Computed values

compound, space group, case, functional, remark, result
trigonal RuMnCsO₆, "P-31m, no. 162", -, PET-OMat-S (machine-learned potential), without LO-TO splitting, highest optical phonon frequency at Γ 658 1/cm
cubic GaNb₆Ge, "Pm-3, no. 200", -, N12, -, density of states within about 0.2 eV of the Fermi energy 1.392 states/eV per atom
monoclinic OsKRbO₂F₄, "Cm, no. 8", pressurized to 4 GPa, LDA, -, calculated band gap 1.17 eV
tetragonal PdRu₃V₈, "P4/mmm, no. 123", -, GGA-PBEsol, -, C13 175.4 GPa; C33 337.1 GPa; C44 85.27 GPa; maximum atom-resolved spin moment 0.235 Bohr magnetons; VRH Poisson's ratio 0.343; aggregate compressional wave velocity VP 6.377 km s⁻¹